CrNi14Al [P4/mmm] by r2SCAN meta-GGA => ρ × λ (worst axis) 13.7 ×10⁻¹⁶ Ω m², charge-current spin polarization P_j 18 %
TlMnNpS4 [P2_1/m] by r2SCAN meta-GGA => ρ × λ (worst axis) 661 ×10⁻¹⁶ Ω m², charge-current spin polarization P_j 100 %
Mg5Al7O16 [P2/m] by r2SCAN meta-GGA => ρ × λ (worst axis) 154 ×10⁻¹⁶ Ω m², charge-current spin polarization P_j -100 %
MgZrBi2 [P4/mmm] by r²SCAN+rVV10 => ρ × λ (worst axis) 15.5 ×10⁻¹⁶ Ω m²
Ba2ZnSi3 [Fmmm] by r2SCAN meta-GGA => ρ × λ (worst axis) 77.7 ×10⁻¹⁶ Ω m²
YHf2Co2 [I4/mmm] by r2SCAN meta-GGA => ρ × λ (worst axis) 17.8 ×10⁻¹⁶ Ω m²
Ca4AgAuN [Cmcm] by r2SCAN meta-GGA => ρ × λ (worst axis) 43.7 ×10⁻¹⁶ Ω m²
Y2MnC2 [C2/m] by r2SCAN meta-GGA => ρ × λ (worst axis) 55.1 ×10⁻¹⁶ Ω m²
BaPd2Ge3 [Cmcm] by r2SCAN meta-GGA => ρ × λ (worst axis) 21.6 ×10⁻¹⁶ Ω m²
BiO2 (bismuth tetroxide) [P4_2/mnm] by r2SCAN meta-GGA => ρ × λ (worst axis) 19.7 ×10⁻¹⁶ Ω m²
Ni3Ir7 [C2/m] by r2SCAN meta-GGA => ρ × λ (worst axis) 11.0 ×10⁻¹⁶ Ω m², charge-current spin polarization P_j -13 %
FeRh2Pt [I-4m2] by r2SCAN meta-GGA => ρ × λ (worst axis) 9.98 ×10⁻¹⁶ Ω m², charge-current spin polarization P_j 5 %
La3InGa3 [C2/m] by r2SCAN meta-GGA => ρ × λ (worst axis) 65.8 ×10⁻¹⁶ Ω m², charge-current spin polarization P_j 24 %
Y2AuAl [P4/mmm] by r2SCAN meta-GGA => ρ × λ (worst axis) 14.2 ×10⁻¹⁶ Ω m²
Ca3Al [Cmcm] by r2SCAN meta-GGA => ρ × λ (worst axis) 63.3 ×10⁻¹⁶ Ω m², charge-current spin polarization P_j -32 %
WRhPt6 [I4/mmm] by r2SCAN meta-GGA => ρ × λ (worst axis) 13.5 ×10⁻¹⁶ Ω m²
ScZrIr2Ga4 [Amm2] by r2SCAN meta-GGA => ρ × λ (worst axis) 24.5 ×10⁻¹⁶ Ω m²
CaCo(PO4)2 [C2/m] by r²SCAN+U => ρ × λ (worst axis) 182 ×10⁻¹⁶ Ω m², charge-current spin polarization P_j 100 %
Ti2Nb2Rh [I4/mmm] by r2SCAN meta-GGA => ρ × λ (worst axis) 24.6 ×10⁻¹⁶ Ω m²
Co5Ni4Pt4 [I4/m] by r2SCAN meta-GGA => ρ × λ (worst axis) 12.5 ×10⁻¹⁶ Ω m², charge-current spin polarization P_j 66 %
Zr6Pt2P [P-62m] by r2SCAN meta-GGA => ρ × λ (worst axis) 38.1 ×10⁻¹⁶ Ω m²
NbB2 (niobium diboride) [I4_1/amd] by r2SCAN meta-GGA => ρ × λ (worst axis) 7.04 ×10⁻¹⁶ Ω m²
SrEuTe2 [R-3m] by r²SCAN+rVV10 => ρ × λ (worst axis) 884 ×10⁻¹⁶ Ω m², charge-current spin polarization P_j 100 %
CaIn2Bi2 [I4/mmm] by r²SCAN+rVV10 => ρ × λ (worst axis) 21.2 ×10⁻¹⁶ Ω m²